Calculated properties

| Crystal | Symmetry | Method | Result | expt. |
|---|---|---|---|---|
| Cs3MnH5 | I4/mcm | DFT-r2SCAN | pressure coefficient of the band gap dE_g/dP -154 meV/GPa; calculated hydrostatic deformation potential of the gap (dE_g/dlnV) 1.91 eV; calculated hydrostatic deformation potential of the lowest direct gap (dE/d ln V) 2.16 eV; d(log moment)/d(log volume) 0.06; bulk modulus (K) 12.4 GPa | - |
| Ca4Ni3CoSi8O24 | P2, No. 3 | r2SCAN+U | pressure coefficient of the band gap dE_g/dP -5.4 meV/GPa; calculated hydrostatic deformation potential of the gap (dE_g/dlnV) 0.65 eV; d(log moment)/d(log volume) 0.01; bulk modulus (K) 120 GPa | - |
| Ba3YFe2O9 | P3m1, No. 156 | r2SCAN+U | pressure coefficient of the band gap dE_g/dP -6.8 meV/GPa; calculated hydrostatic deformation potential of the gap (dE_g/dlnV) 0.80 eV; d(log moment)/d(log volume) 0.52; bulk modulus (K) 119 GPa | - |
| N | R-3c, No. 167 | r2SCAN+rVV10 | pressure coefficient of the band gap dE_g/dP -663 meV/GPa; calculated hydrostatic deformation potential of the gap (dE_g/dlnV) 2.13 eV; calculated hydrostatic deformation potential of the lowest direct gap (dE/d ln V) 2.26 eV; bulk modulus (K) 3.2 GPa | bulk modulus 2.98 GPa (hexagonal ε, high-pressure phase, extrapolated to zero pressure, diamond anvil XRD) |